DFT results

formula; symmetry; system; functional; remark; vacuum work function [eV]
MgRh3In2; Cmmm; (010) facet, 20.1 Å thick; r²SCAN; -; 4.40
Ca6Pd2Ge; P-62m; (10-10) facet, 6.7 Å thick; HSE; -; 2.60
Zr4C3P; R-3m; (11-20) facet, 6.7 Å thick; r²SCAN; -; 3.30
ReGaSi; P4/nmm; (110) facet, 11.2 Å thick; WC; -; 4.43
SrAuP; P-6m2; (11-20) facet, 6.4 Å thick; r²SCAN; -; 3.55
BaSr2Pd2; Cmc21; (110) facet, 13.2 Å thick; mBEEF; -; 2.56
Co2WSi2; I4/mmm; (100) facet, 3.5 Å thick; r2SCAN+rVV10; -; 4.78
Co2Te2ClBr; Pmm2; freestanding sheet, 1 layer thick; r²SCAN; doubtful; 6.36
CoCu4Al5; C2/m; (100) facet, 20.0 Å thick; DFT-LDA; -; 4.12
HfVGa; -; (100) surface slab, ca. 9 Å thick, in the ordered crystal's own setting; GGA-PBEsol; -; 3.98
PtPd8Zn2; C2/m; (100) facet, 6.7 Å thick; DFT-LDA; -; 4.82
IrRh2Co4; C2/m; (100) surface, 12.7 Å film; HSE; doubtful; 4.38
TaSn2Se6; C2/m; freestanding sheet, 2 layers thick; rVV10; doubtful: the cells may differ in a second way, such as a distortion that only some of them made, so their differences needn't come from the stated change; 5.47
SnSi8C; Cm; (010) facet, 7.4 Å thick; MVS; -; 5.11
Cr2Te2BrI; -; sheet; HSE; doubtful; 5.73
BaMg2Si2; I4/mmm; (100) facet, 11.5 Å thick; r2SCAN+SOC; -; 3.19
Y2Au2Sn; P42/mnm; (100) facet, 11.7 Å thick; r²SCAN; -; 3.44
La3FeC3; Cmcm; (001) surface, 10.9 Å film; HSE12s; doubtful; 3.00
VSn2S6; R-3; freestanding sheet, 2 layers thick; BEEF-vdW; -; 6.36
Ca2Au6Sb; -; (10-10) surface slab, ca. 11 Å thick, in the ordered crystal's own setting; HSE; -; 3.74
KInSe; Cmcm; (100) surface, 12.1 Å film; r²SCAN; doubtful; 3.00
Pt7Ag4; C2/m; (001) facet, 20.1 Å thick; GGA-PBEsol; -; 5.56
YCoGe2; Cmcm; (001) facet, 4.1 Å thick; r²SCAN; -; 4.18
SnGe2; Cmcm; (001) facet, 10.3 Å layer with hydrogen surface passivation; GGA-PBEsol; -; 3.97
NiZn2Al6; P-62m; (10-10) surface, 11.9 Å film; MGGAC; -; 4.60
Ag4Zn; C2/m; (110) facet, 10.2 Å thick; r2SCAN+SOC; -; 4.07
Ca2AlF8; -; (100) surface slab, ≈13-Å-thick layer with the outermost Ca substituted by Ba, indices in the ordered crystal's lattice basis; GGA-PBEsol; -; 6.19
Au3Sb2; Pbam; (010) facet, 12.6 Å thick; r²SCAN; doubtful; 4.64
trigonal barium silicide; -; (10-11) facet, 11.6 Å thick; DFT-LDA; -; 3.23
PdSnSe2; R-3m; (11-20) facet, 7.9 Å thick; SCAN+rVV10; -; 4.63
TiAl5; C2/m; (010) surface, 12.8 Å film; rev-vdW-DF2; -; 4.11
YZn2Ga; P63/mmc; (10-10) facet, 11.1 Å thick; r2SCAN+D3(BJ)-ATM; -; 3.10